Computed values

Calculations on Mg5S3Se2 (space group Cm) (+1.2% biaxial strain in the (001) plane) with HSE06 yield a calculated band gap of 3.86 eV.
With r2SCAN+D3(BJ), we obtain for LaRh2Si2N (space group I4/mmm) a V/N of 15.7 Å³ per atom.
Calculations on CdSn5S6 (space group #12) with revTPSS yield a calculated band gap of 0.15 eV.
With r2SCAN, we obtain for Al2GaB2N5 (space group #44) (at p = 4 GPa) an a-axis length of 2.858 Å, a cell parameter along the b axis of 14.20 Å, a cell parameter along the c axis of 4.191 Å, a mass density of 4.205 g cm⁻³, a mean NN distance of 1.684 Å and a minimum distance from N to its nearest neighbors of 1.575 Å.
Calculations on GaAlMg3Se6 (space group #160) with MACE-MPA-0 (machine-learned potential) yield a min. optical phonon freq. at Γ (imag. as negative) of 21.15 cm⁻¹.
With MS-B86bl, we obtain for PdY (space group #63) a V/N of 22.5 Å³ per atom.
Calculations on CaSr2SbBr3 (space group #123) with PBEsol+D3 yield an elastic constant C33 of 91.11 GPa, an elastic constant C44 of 11.13 GPa, a Poisson's ratio (Hill) of 0.253, a longitudinal sound velocity v_l (polycrystalline) of 3.766 km/s, a polycrystalline shear wave velocity of 2.165 km/s and a Debye temperature from elastic wave velocities of 220.5 K.
Calculations on ordered Ta1.5Nb2.5Au (space group #38) (at p = 4 GPa) with r2SCAN yield a V/N of 17.4 Å³ per atom.